Computed values

monoclinic Ba4SI4 in C2/m | r2SCAN+rVV10 | imaginary part of the interband dielectric function at 0.5 eV: 9.2 | imaginary part of the interband dielectric function at 0.75 eV: 5.5 | imaginary part of the interband dielectric function at 1 eV: 7.5 | imaginary part of the interband dielectric function at 1.25 eV: 4.0 | imaginary part of the interband dielectric function at 1.5 eV: 2.0 | imaginary part of the interband dielectric function at 2 eV: 0.91
Ta2Co in I4/mcm | r2SCAN | imaginary part of the interband dielectric function at 3 eV: 20 | imaginary part of the interband dielectric function at 5 eV: 12
monoclinic Mg2PdSi2 (magnesium palladium silicide) in C2/m | r2SCAN | imaginary part of the interband dielectric function at 0.5 eV: 49 | imaginary part of the interband dielectric function at 0.75 eV: 29 | imaginary part of the interband dielectric function at 1 eV: 21 | imaginary part of the interband dielectric function at 1.25 eV: 17 | imaginary part of the interband dielectric function at 1.5 eV: 13 | imaginary part of the interband dielectric function at 2 eV: 14
cubic YbSn3 intermetallic in Pm-3m | r2SCAN | imaginary part of the interband dielectric function at 0.5 eV: 146 | imaginary part of the interband dielectric function at 0.75 eV: 110 | imaginary part of the interband dielectric function at 1 eV: 92 | imaginary part of the interband dielectric function at 1.25 eV: 64 | imaginary part of the interband dielectric function at 1.5 eV: 46 | imaginary part of the interband dielectric function at 2 eV: 26